DFT results

Compound & Space group & System & Theory & Remark & Result \\
\hline
amorphous 3:2:1 indium-gallium-zinc oxide & - & Ga atom (bonded to 4 O; 3.83 Å from the defect) at interstitial H (charge -1; as a hydroxyl; nearest metals In at 2.5 Å, In at 2.6 Å, Ga at 2.6 Å, In at 2.6 Å and In at 2.8 Å) & LAK on r²SCAN geometries & such values missed their lab check; a learned potential made the glass; it may ionize in a larger cell; metals trap two of the electrons, and in HSE06 such forms are almost never as stable as charge +1 & quadrupole coupling C_Q of ⁷¹Ga 22.7 MHz \\
tungsten & #223 & vacancy-mediated migration of Y, on W's site, paired with a vacancy of W & PBEsol on r²SCAN geometries & not checked against measurements & migration barrier (along [010]) 4.13 eV; upper bound on the migration barrier (in all three dimensions) 4.76 eV; top of the highest hop in which the guest moves (above the lowest guest-vacancy pair) 4.13 eV; solute-vacancy binding energy (positive if they attract) 2.05 eV \\